| Compound | Case | Method | Net number of unpaired spins (0.35 Å apart) | Net number of unpaired spins (0.4 Å apart) | Net number of unpaired spins (0.45 Å apart) | Net number of unpaired spins (0.5 Å apart) | Net number of unpaired spins (0.6 Å apart) | Net number of unpaired spins (0.7 Å apart) |
|---|---|---|---|---|---|---|---|---|
| an isolated pair of neutral Mo and Hf atoms | lowest electronic state found, spin-unrestricted | scalar-relativistic r2SCAN | 2 | 2 | 0.00 | 0.00 | 0.00 | 0.00 |